With HSE06-D3(BJ)//r²SCAN+rVV10, we obtain for the etch step (*Si)SiF3 + *Si-F → *Si-*Si + SiF4(g) (SiF4 leaving, with a neighbour's F; once the site has reacted with 2 F2) on fluorine-terminated silicon (110) with one Si-F bond per top-layer atom (A_cell = 1.25 nm²) (remark: its k-points omit Γ, so the gap may be too wide; the saddle covers only a later part of the step) a computed electronic gap of the thin slab model at the TS geometry, counting surface states of 2.20 eV. Calculations on the etch step (*O)2SiF2 + CF4(g) → (*O)SiF3 + *OCF3 (CF4 breaking the Si-O back bond; once the site has reacted with 1 HF) on SiO2(101) (α-cristobalite, 4.9 F/nm²) (A_cell = 1.63 nm²) with HSE06-D3(BJ)//r²SCAN+rVV10 yield a computed Eg of the thin slab before reaction, surface states included of 8.18 eV, an E_HOMO − E_vac of the slab before reaction of -10.2 eV, a lowest unoccupied orbital energy of the initial slab on the absolute vacuum scale of -2.02 eV, a computed electronic gap of the thin slab model at the TS geometry, counting surface states of 3.62 eV and a computed band gap of the thin slab with adsorbed products, including surface states of 8.26 eV.